Calculated properties

We ran RPBE//rev-vdW-DF2 on MoNF* dissociation to MoF* and N* on β-Mo2N(001) (Mo/N termination) (remark: this method puts whole depositions too far uphill) and found that its reaction energy for separately adsorbed reactants and products is 0.33 eV.

When the reaction MoO2Br2* → MoOBr2* + O* on Mo(110) precovered with 8.0 O per nm² (1.12 nm² cell) is calculated with r2SCAN+rVV10//rev-vdW-DF2 (remark: this method puts whole depositions too far uphill; the layer rearranges into a higher form than its reference, and a lower one may exist; it may split as it lands), the reaction energy for separately adsorbed reactants and products is 0.08 eV.

When the reaction RhO(cod)* → Rh(cod)* + O* on Rh(211) (cod: 1,5-cyclooctadiene) is calculated with RPBE//rev-vdW-DF2 (remark: this method puts whole depositions too far uphill), the reaction energy for separately adsorbed reactants and products is -0.59 eV.

When the etch step (*Ge)SiF3 → *GeF + SiF2(g) (SiF2 leaving; once the site has reacted with 2 F2; Ge in place of two of the site's Si neighbours) on Si(100)-(2×1) surface with every surface dimer terminated by one F per atom (1.18 nm² supercell) is calculated with RPBE//r2SCAN+rVV10 (remark: r2SCAN+rVV10 missed its lab check on desorption; other bonds change too), the overall reaction energy to the desorbed products is 2.09 eV.

We ran r2SCAN+rVV10 on the reaction MoO2Cl2 → MoO2Cl* + Cl* at a full inhibitor layer of butylphosphonic acid (bound by BuPO3H2 → PC4H10O3* + ½ H2; 5.7 per nm²) on clean Ru(0001) (surface cell area 1.57 nm²) (remark: not checked against measurements; includes a rearrangement of the surface; the inhibitors move aside, over an unknown barrier; the reference layer relaxed to a lower form) and found that its E(adsorbed products) − E(separated reactants) is -0.52 eV.

When the reaction CH2CCH2* → CH2CCH* + H* on Si-terminated NiSi2(111) is calculated with RPBE//rev-vdW-DF2 (remark: not checked against measurements), the reaction energy for separately adsorbed reactants and products is 0.78 eV.

We ran r2SCAN+rVV10//rev-vdW-DF2 on direct dissociation of CO* to adsorbed C and adsorbed O over Ir(211) (remark: not checked against measurements) and found that its reaction energy for separately adsorbed reactants and products is 0.70 eV.

When the reaction Ru(tmm)(CO)3 → Ru(tmm)(CO)2* + CO (Ru(tmm)(CO)3 = tricarbonyl(trimethylenemethane)ruthenium) at a full inhibitor layer of (dimethylamino)trimethylsilane (bound by SiMe3(NMe2) + H* → SiC3H9* + C2H7N; 2.5 per nm²), less one molecule per cell, on a-HfO2 (6.7 OH/nm²) (surface cell area 1.19 nm²) is calculated with rev-vdW-DF2//r2SCAN+rVV10 (remark: not checked against measurements; one patch of a glass that a learned potential made), the E(adsorbed products) − E(separated reactants) is 0.77 eV and the overall reaction energy, separated reactants to separated products is 1.00 eV.

When the reaction N-H* + HfCp(OMe)3 → N-Hf(OMe)3* + CpH (HfCp(OMe)3 = (cyclopentadienyl)trimethoxohafnium) on amorphous Si3N4 with 4.3 NH2 and 4.3 NH per nm² (1.16 nm² cell) is calculated with optB88-vdW//r2SCAN+rVV10 (remark: not checked against measurements; its edge-sharing tetrahedra may be unusually reactive; one patch of a glass that a learned potential made; the slab has a lower form), the E(adsorbed products) − E(separated reactants) is -1.28 eV, the overall reaction energy, separated reactants to separated products is -0.52 eV and the desorption energy E_des of the gas-phase product is 0.76 eV.

When the reaction Ru(dmbd)(CO)3 → Ru(dmbd)(CO)2* + CO (Ru(dmbd)(CO)3 = tricarbonyl(2,3-dimethylbutadiene)ruthenium) at a full inhibitor layer of trimethoxy(propyl)silane (bound by Si(nPr)(OMe)3 + H* → SiC5H13O2* + CH4O; 2.8 per nm²), less one molecule per cell, on a-SiO2 (4.1 OH/nm²) (surface cell area 1.45 nm²) is calculated with rev-vdW-DF2//r2SCAN+rVV10 (remark: not checked against measurements; a spectator ligand has slipped on or left its metal; one patch of a glass that a learned potential made; the separated products may be too high; the slab has a lower form), the overall reaction energy, separated reactants to separated products is 2.04 eV.

When SiH2Br2* → SiHBr2* + H* on the Si/Ti-terminated C54-TiSi2(131) surface (lattice parameters a < b < c) is calculated with RPBE//rev-vdW-DF2 (remark: not checked against measurements; an adsorbate has partly split), the reaction energy for separately adsorbed reactants and products is -0.48 eV.

When the reaction Al(CH3CH(CH2)CH3)2(CH3CH(CH3)O)* → Al(CH3CH(CH2)CH3)(CH3CH(CH3)O)* + CH3CH(CH2)CH3* on Al-terminated γ-TiAl(110) is calculated with RPBE//rev-vdW-DF2 (remark: this method puts whole depositions too far uphill), the reaction energy for separately adsorbed reactants and products is -0.50 eV.